Simulation summary

formula  symmetry  case  method  result
C2 Hf3 Si1  P6_3/mmc  (0001) facet  DFT-r2SCAN  surface energy γ 2.45 J/m^2
CaPbTe2  R-3m  -  DFT-HSE06  calculated smallest valence-to-conduction band separation at the same k-point 2.03 eV; calculated fundamental gap including spin–orbit effects 1.16 eV
Br48 Lu1 Sb15  Cm  -  HSE06+D3  total magnetic moment per atom 0.00 Bohr magnetons per atom
intermetallic MnPtZn2  Fm-3m  (111) facet  DFT-r2SCAN  surface energy γ 1.43 J/m^2